Computed values

non-crystalline In-Ga oxide of metal composition In:Ga = 3:1, In atom (neighbours O at 2.10, 2.13, 2.21, 2.24, 2.26 and 2.28 Å; nearest metal In at 3.12 Å), sample 5, generated by quenching, no defect introduced by LAK ΔSCF on r2SCAN geometries (remark: not checked against measurements; a learned potential made the glass) -> core-level In 3d binding-energy shift (relative to its element's mean in the defect-free film) 0.07 eV
amorphous In-Ga oxide (In:Ga = 1:1), O atom (bonded to 3 Ga at 1.90 to 1.98 Å), defect-free, quenched sample 6 by HSE06 on r2SCAN geometries (remark: such values missed their lab check; a learned potential made the glass) -> quadrupole coupling C_Q of ¹⁷O 3.90 MHz
non-crystalline Ga-Zn oxide of metal composition Ga:Zn = 1:1, O atom (bonded to 3 Ga at 1.86 to 1.89 Å), sample 6, generated by quenching, no defect introduced by HSE06 on r2SCAN geometries (remark: such values missed their lab check; a learned potential made the glass) -> quadrupole coupling C_Q of ¹⁷O 6.20 MHz
monoclinic gallium(III) oxide, vanadium substitutional on Ga, gallium site having 6 oxygen neighbours, mean distance 2.00 Å, excess of spin-up over spin-down worth 0 μB at charge +2 and 1 μB at charge +1, charge +2 relaxed to a metastable form by r²SCAN (remark: such values missed their lab check) -> emission width at 0 K (electron capture at charge +2) 0.53 eV
hydroxylated m-ZrO2(001) [7.5 bridging OH nm⁻², 5.6 OH nm⁻² → Cl], 1.07 nm² slab cell by r2SCAN+rVV10 -> shift of the vacuum level from the unmodified surface (against the potential deep in the slab) 0.96 eV
W2C (P-31m), Mn migration by the vacancy mechanism, on W's site, paired with a vacancy of W by optB86b-vdW on r2SCAN geometries (remark: the same calculation in r2SCAN missed its lab check; a lower path may be missing) -> activation energy of diffusion at a fixed vacancy concentration 2.42 eV
monoclinic hafnia, C substitutional on O paired with a Ti substitutional on Hf, charge -1, spin 1/2, on the O site with 4 Hf at a mean 2.20 Å, about C1 symmetry, nucleus: C with 1 Ti at 1.98 Å and 3 Hf at 2.25 to 2.34 Å, part of the defect and with the most spin by PBEsol on HSE06 geometries (remark: this charge is never the stable one) -> isotropic ¹³C hyperfine coupling a 33.5 MHz, axial ¹³C hyperfine coupling b (A∥ = a + 2b) 51.4 MHz, net spin on the atom (in its Voronoi cell) 0.638 electrons
Ge(100)-(2×1), with one Cl on each dimer atom, after replacing 4.7 Cl per nm² by F, 1.28 nm² cell by r2SCAN+rVV10 (remark: from a provisional projection) -> mean ICOHP of the intact back bonds to Ge before the modification (surface Ge bonded to 1 F of the added atoms) -4.98 eV, mean ICOHP of the intact back bonds to Ge after the modification (surface Ge bonded to 1 F of the added atoms) -5.12 eV
Cr(CO)5(OH2) → Cr(CO)5 + H2O (gas phase) by B2GP-PLYP-D3(BJ)//ωB97X-D3(BJ) (remark: not checked against measurements) -> bond dissociation energy at 0 K 0.87 eV
single CO on free-standing 1L 1H-MoS2 (one molecule) with one Mo and all six of its S neighbours missing by r2SCAN+rVV10 (remark: r2SCAN+rVV10 missed its lab check on the few such cases measured; the molecule can also react with the sheet) -> adsorption energy (in its physisorption well, negative if bound) -0.157 eV
a-InGaZnO (In:Ga:Zn = 3:1:1), In atom (bonded to 4 O; 3.47 Å from the defect) at interstitial H (charge +1; as a hydroxyl; nearest metals In at 2.4 Å, Zn at 2.5 Å, Zn at 2.6 Å, In at 2.6 Å and In at 2.6 Å) by r²SCAN (remark: such values missed their lab check, which had only other elements; a learned potential made the glass) -> quadrupole coupling C_Q of ¹¹⁵In -130 MHz, field-gradient asymmetry η 0.41
clean MgO(100) slab, ligand transfer O* + Hacnac → O-H* + acnac* (acnac = 4-iminopent-2-en-2-olate), which hands acnac to a top Mg atom (originally bonded to 5 O), 1.41 nm² slab cell by transition-state theory on HSE06-D3(BJ)//r2SCAN+rVV10 (remark: not checked against measurements; the ligand ends on another atom) -> log10 of the rate constant of crossing the barrier in s⁻¹ (from the adsorbed state, 150 °C) 10.0, log10 of the rate constant of crossing the barrier in s⁻¹ (from the adsorbed state, 250 °C) 10.6, log10 of the rate constant of crossing the barrier in s⁻¹ (from the adsorbed state, 350 °C) 10.9